Computed values

Q: What does transition-state theory on ωB97M-V//r²SCAN+rVV10 give for the reaction O-H* + ZrCl4 → O-ZrCl3* + HCl at a full inhibitor layer of butanethiol (bound by BuSH + OH* → C4H9S* + H2O; 3.3 per nm²) on a-HfO$_{2}$ with a surface OH coverage of 6.7 per nm² (supercell area 1.19 nm², p$_{gas}$ = 10 Pa) (remark: not checked against measurements; from a constrained structure, not a true saddle; one patch of a glass that a learned potential made; the separated products may be too high; with estimated vibrations)?
A: The base-10 logarithm of the per-site net rate in s⁻¹ at 150 °C, assuming no competing reactions is 2.4, the base-10 logarithm of the per-site net rate in s⁻¹ at 250 °C, assuming no competing reactions is 4.0 and the base-10 logarithm of the per-site net rate in s⁻¹ at 350 °C, assuming no competing reactions is 4.1.

Task: estimate the rev-vdW-DF2//r²SCAN+rVV10 result for the reaction Hf(NMe2)4 → Hf(NMe2)3* + NMe2* (Hf(NMe2)4 = tetrakis(dimethylamido)hafnium) at a full inhibitor layer of octylphosphonic acid (bound by OctPO3H2 → PC8H18O3* + ½ H2; 5.7 per nm²) on clean (0001) facet of Ru (1.57 nm² supercell) (remark: not checked against measurements; a structure isn't fully relaxed; a surface atom is drawn up, over an unknown barrier; from a constrained structure, not a true saddle).
Answer: ΔE$_{TS}$ (vs. separated reactants) 6.90 eV, activation energy E$_{a}$ referenced to the adsorbed state 7.41 eV and shift of the transition-state energy by the inhibitor, inhibited less uninhibited surface, each at its best site 9.46 eV

Q: What does transition-state theory on optB88-vdW//r²SCAN+rVV10 give for the reaction [C4H9S]* + AlH3(NMe3) → H* + [C4H9S]AlH2(NMe3) (AlH3(NMe3) = trihydrido(trimethylamine)aluminium) at a full inhibitor layer of butanethiol (bound by BuSH → C4H9S* + ½ H2; 5.6 per nm²) on bare TiN(100) surface (supercell area 1.78 nm², p$_{gas}$ = 10 Pa) (remark: not checked against measurements; a higher saddle may lie on the way; from a constrained structure, not a true saddle; other bonds change too; the reference layer relaxed to a lower form; the top is only an upper limit; the top may be a constrained point on the way into the layer; with estimated vibrations)?
A: The log10 of the rate constant of the reverse reaction in s⁻¹ at 250 °C is 5.2.

Task: estimate the transition-state theory on r²SCAN+rVV10 result for the reaction C8H11O2Si* + H2O → C8H12O3Si + H* at a full inhibitor layer of trimethoxy(phenyl)silane (bound by SiPh(OMe)3 + H* → SiC8H11O2* + CH4O; 2.1 per nm²) on a-SiO$_{2}$ with a surface OH coverage of 4.1 per nm² (supercell area 1.45 nm², p$_{gas}$ = 10 Pa) (remark: this method missed its lab check on layers' densities and losses; a higher saddle may lie on the way; one patch of a glass that a learned potential made; the slab has a lower form).
Answer: Arrhenius activation energy for reaction from the adsorbed state (250 °C) 1.57 eV, log10 of the prefactor of the reaction from the adsorbed state in s⁻¹ at 250 °C 12.0, log10 of the surface reaction rate constant relative to the adsorbed state, k in s⁻¹, T = 250 °C -3.1, log10 of the rate constant of the reverse reaction in s⁻¹ at 250 °C 2.0 and log10 γ (γ = reaction probability per collision) at 250 °C -13.4